First-principles data

PBEsol on HSE06 geometries gives Os on Ga's site in wurtzite GaN (space group P63mc) (charge +2, spin 1/2, about Cs symmetry, nucleus: Ga with 4 N at 1.92 to 2.03 Å, 3.29 Å from the atom with the most spin, mean of 2 alike) (remark: the isotropic part lacks core polarization) an isotropic hyperfine parameter a(⁶⁹Ga) of 40.0 MHz and a ⁶⁹Ga anisotropic hyperfine parameter b (A∥ = a + 2b) of 4.99 MHz. HSE06 predicts that the Mn_Ga defect in β-gallia (space group C2/m, No. 12) (charge -1, spin 5/2, on the Ga site with 6 O at a mean 2.00 Å, about Cs symmetry, nucleus: Ga with 4 O at 1.80 to 1.87 Å, 3.27 Å from the atom with the most spin, mean of 2 alike) (remark: the isotropic part lacks core polarization) has an isotropic hyperfine parameter a(⁶⁹Ga) of 5.74 MHz and a ⁶⁹Ga anisotropic hyperfine parameter b (A∥ = a + 2b) of 0.47 MHz.